DFT results

* RbC8 in P6/mmm, +1% biaxial strain in the (0001) plane: GGA-PBEsol (remark: doubtful) energy relative to the unstrained structure 4.829 meV atom⁻¹
* CoPtNi2Si4 in Pm: MACE-MPA-0 (machine-learned potential) ΔEf -0.56 eV/atom
* L12 PdCo3, at the lattice parameters of PdCu3: WC magnetic moment 1.41 μ_B/atom
* Co3NiGe4 in R3, No. 146, at the lattice parameters of Co3NiSi4: GGA-PBE mean density of states in a window of roughly ±0.2 eV centred on EF 0.386 states/eV per atom
* MgZn2O3 in P3m1, +1.5% biaxial strain in the (0001) plane: rigid-ion Morse (force field) lowest Γ-point phonon frequency excluding acoustic modes (imaginary reported as negative) 86.60 cm^-1
* Cu4ICl3 in P-43m, No. 215, biaxially strained by -1% in the (111) plane: optB88-vdW reciprocal of the direction-averaged inverse hole effective mass 0.677 m_0, energy relative to the unstrained structure 1.062 meV atom⁻¹, average in-plane normal stress (+ tensile, − compressive) -0.638 GPa
* InAlO3 in P63/mmc, No. 194: GGA-PBEsol (remark: without LO-TO splitting) maximum zone-center phonon frequency (no LO-TO splitting) 760 cm^-1
* lithium niobate-type iron(II) titanate, at the lattice parameters of MnTiO3: GGA-PBEsol ⟨dNN⟩ 1.941 Å, average distance from the Fe site to its 6 nearest neighbors 2.082 Å
* W3NbS5Se3 in P3m1, No. 156: rev-vdW-DF2 ΔEf -0.86 eV/atom
* Mg6ZnO7 in R-3m, No. 166: MACE-MPA-0 (machine-learned potential) mean atomic volume 9.7 Å³ per atom
* LiCd2 in P6/mmm: PET-OMat-S (machine-learned potential) elastic modulus C44 4.59 GPa, isotropic Poisson ratio (VRH) 0.353, isotropic aggregate VP 2.961 km s⁻¹, vt (polycrystal) 1.410 km s⁻¹, Debye characteristic temperature from elastic data 170.5 K
* KLaBi in I4/mmm, No. 139: GGA-PBE mean density of states in a window of roughly ±0.2 eV centred on EF 0.637 states/eV per atom
* GaAl3 in Cmmm: WC mean density of states in a window of roughly ±0.2 eV centred on EF 0.389 states/eV per atom, VRH shear modulus G 22.11 GPa, Young's modulus (Voigt–Reuss–Hill average) 60.44 GPa, isotropic Poisson ratio (VRH) 0.367, isotropic aggregate VP 5.253 km s⁻¹, vt (polycrystal) 2.410 km s⁻¹
* aluminum niobate (AlNbO4) in P-4m2, No. 115: r²SCAN calculated minimum direct energy gap 2.591 eV
* hexagonal dicobalt germanide in P63/mmc, No. 194: GGA-PBE (remark: doubtful) ΔEf -0.09 eV/atom
* HfPdTi in Pnma, at 10 GPa: DFT-LDA mean density of states in a window of roughly ±0.4 eV centred on EF 1.136 states/eV per atom